Simulation summary

Crystal, Space group, Theory, E_form [eV atom⁻¹]
Cu5Ge, "R32, rhombohedral", r²SCAN, 0.0
V2CAsP, "P2/m, monoclinic", BEEF-vdW, -0.4